crystal; symmetry; case; method; remark; result
substrate-free HfO2 film 5 cation layers thick, cut parallel to the (101) plane of the tetragonal P42/nmc crystal; -; indexed on a 3.6 × 3.6 × 5.2 Å cell, with 4 × (O added as a peroxide) on each face per 45 Å² cell; r²SCAN+rVV10; "not checked against measurements; the film left that phase as it relaxed, and what it became depends on the search"; "mean cation Bader charge in cation layer 1 (counted from the face with the higher vacuum level) 2.63 e; mean cation Bader charge in cation layer 2 (counted from the face with the higher vacuum level) 2.67 e; mean cation Bader charge in cation layer 3 (counted from the face with the higher vacuum level) 2.67 e; mean cation Bader charge in cation layer 4 (counted from the face with the higher vacuum level) 2.66 e; mean cation Bader charge in cation layer 5 (counted from the face with the higher vacuum level) 2.64 e"
substrate-free Hf0.5Zr0.5O2 film 6 cation layers thick, cut parallel to the (110) plane of the tetragonal P42/nmc crystal; -; indexed on a 3.6 × 3.6 × 5.2 Å cell, Hf and Zr in alternate planes, at -3% biaxial strain, bare; one-shot HSE06 on r²SCAN+rVV10 orbitals and geometries; "this method missed its lab check; it may have no barrier to the lower form; only metastable; the k-mesh can miss a band edge"; ionisation energy (from the bulk band edge, mean of both faces) 9.00 eV
clean tungsten (110) surface; -; "reaction Ru(tmm)(CO)3 → Ru(tmm)(CO)2* + CO* (Ru(tmm)(CO)3 = tricarbonyl(trimethylenemethane)ruthenium) at a full inhibitor layer of pyridine (bound by pyridine → C5H4N* + ½ H2; 4.7 per nm²), 1.48 nm² cell, gas at 10 Pa"; transition-state theory on optB88-vdW//r²SCAN+rVV10; "not checked against measurements; a higher saddle may lie on the way; an unconfirmed saddle; the inhibitors move aside, over an unknown barrier; with estimated vibrations"; log10 of the rate constant of the reaction from the adsorbed state in s⁻¹ (250 °C) -13.0
C54 TiSi2(001) / 4 atomic planes of bcc Mo(110) / C54 TiSi2(001) junction; -; listed from the bottom up, matched at 4:11:4 surface cells, strained by up to 2.6%, each crystal's close-packed rows turned from the last one's by 13° then 13°, with a the shortest axis and c the longest; PBEsol + Landauer transport; "the same calculation in r2SCAN missed its lab check on sharp joins of pure metals; an idealized interface"; "specific resistance 2.59 fΩ m²; mean electron reflection probability 58.0 %; Landauer conductance per area 0.2237 ×10¹⁵ S/m²"
adsorbed CH2 on Ir(111) with preadsorbed CH at 7.8 per nm²; -; 1.03 nm² cell; r²SCAN+rVV10//rev-vdW-DF2; the same calculation in rev-vdW-DF2 missed its lab check on clean surfaces; formation energy (against CH4(g) and H2(g)) 0.96 eV
cubic diamond (C); -; Cl_C center, charge -1, 2 unpaired electrons; DFT (PBEsol); from a small supercell, whose images affect the defect strongly; "distance from Cl to C (the 2 nearest C) 1.73 Å; distance from Cl to C (the 3rd to 4th nearest C) 2.05 Å"
Al3Ti; I4/mmm, No. 139; migration of the Cl interstitial, at the highest saddle for diffusion within the (001) plane, Cl next to 5 Al and 2 Ti, host Al displaced off the lattice sites; DFT (r2SCAN); -; "Bader charge of Cl -1.45 e; Bader volume of Cl 18.6 Å³"
otherwise H-terminated GaN(0001); -; "reaction NH3(g) + CH3* → NH2* + CH4(g) (exchange with a surface group; the molecule's H atom bonds to the surface group's C atom, and the rest of the molecule stays on the surface) at a surface B atom next to Ga, H on three top atoms in four, a neighbouring Ga bears H, 1.05 nm² cell"; transition-state theory on RPBE//r²SCAN+rVV10; not checked against measurements; "log10 of the rate of crossing the barrier in s⁻¹ (from the gas at 1 Torr, per free site, 700 °C) -1.1; log10 of the rate of crossing the barrier in s⁻¹ (from the gas at 1 Torr, per free site, 900 °C) -0.4; log10 of the rate of crossing the barrier in s⁻¹ (from the gas at 1 Torr, per free site, 1100 °C) 0.1; log10 of the rate constant of crossing the barrier in s⁻¹ (from the adsorbed state, 700 °C) 4.2; log10 of the rate constant of crossing the barrier in s⁻¹ (from the adsorbed state, 900 °C) 5.8; log10 of the rate constant of crossing the barrier in s⁻¹ (from the adsorbed state, 1100 °C) 6.9"